PBEsol predicts that Zr4Fe2As3 (space group #38) has an isotropic Poisson ratio (VRH) of 0.285, a polycrystalline longitudinal sound velocity of 5.696 km/s, a transverse wave speed c_T in a polycrystalline solid of 3.123 km/s and a θ_D^el of 407.8 K.

HSE06 gives HfSb (space group #198) an isotropic Poisson ratio (VRH) of 0.274, a polycrystalline longitudinal sound velocity of 4.255 km/s, a transverse wave speed c_T in a polycrystalline solid of 2.372 km/s and a θ_D^el of 280.8 K.

r2SCAN gives Hf3AuN (space group Pm-3m) an isotropic Poisson ratio (VRH) of 0.286, a polycrystalline longitudinal sound velocity of 4.592 km/s, a transverse wave speed c_T in a polycrystalline solid of 2.514 km/s and a θ_D^el of 325.5 K.

PET-OMat-S (machine-learned potential) gives AgAu3GeSb3 (space group #221) an isotropic Poisson ratio (VRH) of 0.423.